DFT results

Calculations on a (112̄0)-oriented surface of ordered Cd₀.₅Hg₀.₅Te (P3m1, no. 156) (film 6.9 angstroms in thickness) with DFT-r2SCAN yield a ⟨d_NN⟩ of 2.787 Å, a film thickness t from the outermost nuclear positions of 5.022 Å and a minimum interatomic distance of 2.764 Å.
Calculations on a (0001)-oriented surface of hexagonal tungsten silicide (film 11.0 angstroms in thickness) with DFT-r2SCAN yield a ⟨d_NN⟩ of 2.496 Å, a film thickness t from the outermost nuclear positions of 8.938 Å and a minimum interatomic distance of 2.429 Å.
With PET-OMat-S (machine-learned potential), we obtain for B substituting for Si in orthorhombic ZnSiN2 (Pna21) (1 in 8) an energy of substitution of 2.24 eV.
With DFT-PBEsol, we obtain for a (112̄0)-oriented surface of CrNaSe₂ (R3̄m, no. 166) (film 5.6 angstroms in thickness) a WF of 4.00 eV.
Calculations on ordered In₀.₅Al₀.₂₅Ga₀.₂₅P₀.₇₅As₀.₂₅ (Cm, no. 8) with PBE+D3(BJ)-ATM yield a G_VRH of 37.03 GPa, an E_Hill of 94.68 GPa, a mixing enthalpy with respect to Cmm2 In₂Ga₂P₃As and Cmm2 In₂Al₂P₃As of 0.908 meV per atom, a VRH Poisson's ratio of 0.278, an empirically estimated Vickers hardness of 5.592 GPa and a polycrystalline longitudinal elastic wave velocity v_l of 5.250 km/s.
With DFT-PBEsol, we obtain for a (100)-oriented surface of BaS₃Se (P2₁/m, no. 11) (film 10.9 angstroms in thickness) an IP of 4.83 eV.
With revPBE, we obtain for HSnV (P6̄m2, no. 187) (remark: doubtful: it includes the strain energy of another functional's geometry) a formation energy per atom of 0.11 eV atom⁻¹.
With PET-OMat-S+D3(BJ) (machine-learned potential), we obtain for ordered MoS₁.₅Te₀.₅ (Cm, no. 8) a bulk elastic modulus of 57 GPa.
Calculations on ordered Cs₀.₇₅Rb₀.₂₅AsO₂ (Pm, no. 6) with PBE+D3(BJ) yield a m_h* (harmonic average over directions) of 3.617 m0 and a mixing enthalpy with respect to Pbcm RbAsO₂ and Pbcm CsAsO₂ of 3.764 meV per atom.
With PET-OMat-S (machine-learned potential), we obtain for a neutral H interstitial in Hf2NbN3 (Immm) (30-atom cell, from the pure elements) a formation enthalpy of 1.59 eV.
Calculations on a neutral vacancy in hexagonal close-packed titanium (36-atom cell, μ_i = μ_i(pure element)) with MEAM (force field) yield a formation enthalpy of 1.82 eV. Measurements on Ti (P63/mmc) find a vacancy formation energy of 1.27 eV.
With PET-OMAD-S (machine-learned potential), we obtain for the (010) surface of PbBi (P21/m) (9.0 Å film) (remark: doubtful) a surface energy per unit area of 0.35 J/m^2.